Calculated properties

r²SCAN + T-matrix and Boltzmann transport run on zinc-blende GeSi (space group F-43m), Au on Si's site, ordered model, charge +1, no free-carrier scattering, 1e20 defects/cm³ (remark: this method missed its lab check on dopants that give free carriers; rough, as its electronic state depends on the k-points; the real, disordered material conducts heat much less well; sensitive to a small gap between the defect's levels) finished: lattice thermal conductivity at 300 K with defect scattering from the mass difference only = 41.0 W m-1 K-1, κ_lat at 300 K with the defect modeled as a pure force-constant perturbation = 23.3 W m-1 K-1
r²SCAN + T-matrix and Boltzmann transport run on wurtzite GaN, rhenium substitutional on gallium, defect conc. 1E20/cm3, q = +2, 2 unpaired e⁻, directional avg., excl. free-carrier scattering (remark: this method missed its lab check on dopants that give free carriers; the defect's scattering is probably a little low; leaves out scattering by the defect's spin or reorientation) finished: lattice thermal conductivity at 300 K with a boundary scattering length of 20 nm = 15.2 W m-1 K-1, lattice thermal conductivity at 300 K with a boundary scattering length of 100 nm = 29.8 W m-1 K-1, lattice thermal conductivity at 300 K with a boundary scattering length of 1000 nm = 49.8 W m-1 K-1
PBEsol (partly with r²SCAN force constants) + T-matrix and Boltzmann transport run on alpha-Ga2O3 (space group No. 167), chlorine substitutional on oxygen, q = +1, defect density 1×10²⁰ cm⁻³, without phonon-carrier scattering, orientational average (remark: the same calculation in r2SCAN missed its lab check on dopants that give free carriers; the defect's scattering is probably a little low) finished: κ_lat at 300 K with the defect modeled as a pure force-constant perturbation = 13.9 W m-1 K-1
HSE06 (partly with r²SCAN force constants) + T-matrix and Boltzmann transport run on GaInO4Zn (space group No. 160), silver substitutional on indium, 1 × 10²⁰ neutral defects per cm³, each with 2 unpaired electrons, ordered configuration, averaged over crystal directions (remark: the same calculation in r2SCAN missed its lab check; leaves out scattering by the defect's spin or reorientation; the change in the bonds probably reaches beyond the atoms calculated; the real, disordered material conducts heat much less well) finished: lattice thermal conductivity at 300 K with defect scattering from the mass difference only = 24.6 W m-1 K-1, κ_lat at 300 K with the defect modeled as a pure force-constant perturbation = 23.4 W m-1 K-1